Simulation summary

- one F atom replacing one O atom in a-InGaZnO4 at a reduced density of 5.24 g/cm³, O site originally coordinated by Ga (1.87 Å) and two In (2.11 and 2.15 Å): DD-PBE0 (remark: a learned potential made the glass; not checked against measurements; one site in one model) incorporation energy of ½F2 into the O vacancy (initial charge 0, final charge +1, Fermi energy at the CBM, negative if exothermic) -3.35 eV, incorporation energy of ½F2 into the O vacancy (initial charge +2, final charge +1, Fermi energy at the CBM, negative if exothermic) -5.03 eV